First-principles data

| Compound | Space group | observed | Functional | Remark | K_0 [GPa] |
|---|---|---|---|---|---|
| Co₂WAl | P4/mmm | - | r2SCAN | - | 251 |
| NaAgPtCl₆ | P312 | - | PBEsol | - | 19 |
| YAgS₂ | C2/m | - | PET-OMAD-S (machine-learned potential) | - | 54 |
| NaRhS₂ | P3̄m1 | - | PET-OMat-S (machine-learned potential) | - | 68 |
| BaGeF₆ | R3̄ | - | optPBE-vdW | - | 24 |
| Cd₅ZnS₄Se₂ | P3m1 | - | Stillinger-Weber (force field) | - | 65 |
| Mg₂LaBiO₆ | R3̄ | - | PBEsol | - | 126 |
| Pt₅Ag | Cmmm | - | EAM (force field) | - | 265 |
| SrScCuTe₃ | P2₁/m | - | PET-OMat-S (machine-learned potential) | - | 37 |
| HfO₂ | C2/m | HfO2 (PbCl2 type, Pnma): bulk modulus = 340 GPa | r2SCAN | doubtful: two programs disagree under PBEsol | 191 |
| MgCd₂Sc₆In₃ | C2/m | - | PBEsol | - | 72 |
| MgY3O | Pm-3m | - | PBEsol | - | 74 |
| MoPd₂Au₂ | P3̄m1 | - | EAM (force field) | - | 152 |
| Ca4GeP | P4/mmm | - | PBEsol | - | 43 |
| B2 NiAl | - | bulk modulus = 166 GPa | r2SCAN | - | 185 |
| Sc4In2GaN7 | R3m | - | PBEsol | - | 204 |